Computed values

transition-state theory on RPBE with r2SCAN+rVV10's prefactor predicts that a lone Rh adatom on stepped Al(111) at the B step (triangular microfacet) (remark: the same calculation in r2SCAN+rVV10 missed its lab check on barriers; the adatom is metastable, as it's lower once it enters or rearranges the surface; the prefactor is assumed, and may be tenfold off; only a scale, as the barrier is under 3 kT) has a terrace hopping rate per path at 400 °C of 1.8e+11 s⁻¹.
transition-state theory on PBEsol with r2SCAN+rVV10's prefactor predicts that one Pt adatom at the A step of Cu(111), the step with a square microfacet (remark: the same calculation in r2SCAN+rVV10 missed its lab check on barriers; the adatom is metastable, as it's lower once it enters or rearranges the surface; only a scale, as the barrier is under 3 kT) has a terrace hopping rate per path at 100 °C of 8.9e+10 s⁻¹, a terrace hopping rate per path at 250 °C of 1.9e+11 s⁻¹ and a terrace hopping rate per path at 400 °C of 3e+11 s⁻¹.
transition-state theory on PBEsol gives a Ti monomer at a close-packed step on Ta(110) (remark: the same calculation in r2SCAN+rVV10 missed its lab check on barriers; functionals disagree on its spin) a terrace hopping rate per path at 25 °C of 1.1e+08 s⁻¹, a terrace hopping rate per path at 100 °C of 8.2e+08 s⁻¹, a terrace hopping rate per path at 250 °C of 8e+09 s⁻¹ and a terrace hopping rate per path at 400 °C of 2.8e+10 s⁻¹.
transition-state theory on r2SCAN+rVV10 gives an Ag monomer at a close-packed step on Ir(100) (remark: this method missed its lab check on barriers) a terrace hopping rate per path at 25 °C of 10000 s⁻¹, a terrace hopping rate per path at 100 °C of 480000 s⁻¹, a terrace hopping rate per path at 250 °C of 3.9e+07 s⁻¹ and a terrace hopping rate per path at 400 °C of 4.6e+08 s⁻¹.
transition-state theory on r2SCAN+rVV10 predicts that a lone Mn adatom on stepped Os(0001) at the B step (triangular microfacet) (remark: this method missed its lab check on barriers) has a terrace hopping rate per path at 25 °C of 8e+08 s⁻¹, a terrace hopping rate per path at 100 °C of 4e+09 s⁻¹, a terrace hopping rate per path at 250 °C of 2.5e+10 s⁻¹ and a terrace hopping rate per path at 400 °C of 7e+10 s⁻¹.
transition-state theory on r2SCAN+rVV10 predicts that one Al adatom at the A step of Zn(0001), the step with a square microfacet (remark: this method missed its lab check on barriers; the search for paths was incomplete; the adatom is metastable, as it's lower once it enters or rearranges the surface; a saddle lies slightly off the traced path; only a scale, as the barrier is under 3 kT) has a terrace hopping rate per path at 25 °C of 8.8e+11 s⁻¹, a terrace hopping rate per path at 100 °C of 1.1e+12 s⁻¹, a terrace hopping rate per path at 250 °C of 1.4e+12 s⁻¹ and a terrace hopping rate per path at 400 °C of 1.6e+12 s⁻¹.
transition-state theory on RPBE with PBEsol's prefactor gives one Ir adatom at the A step of Ti(0001), the step with a square microfacet (remark: the same calculation in r2SCAN+rVV10 missed its lab check on barriers; the adatom is metastable, as it's lower once it enters or rearranges the surface) a terrace hopping rate per path at 25 °C of 1.7e+07 s⁻¹, a terrace hopping rate per path at 100 °C of 1.8e+08 s⁻¹, a terrace hopping rate per path at 250 °C of 2.6e+09 s⁻¹ and a terrace hopping rate per path at 400 °C of 1.2e+10 s⁻¹.
transition-state theory on PBEsol with r2SCAN+rVV10's prefactor gives a Cu monomer at a close-packed step on Au(100) (remark: the same calculation in r2SCAN+rVV10 missed its lab check on barriers) a terrace hopping rate per path at 25 °C of 0.0095 s⁻¹, a terrace hopping rate per path at 100 °C of 8.3 s⁻¹, a terrace hopping rate per path at 250 °C of 19000 s⁻¹ and a terrace hopping rate per path at 400 °C of 1.4e+06 s⁻¹.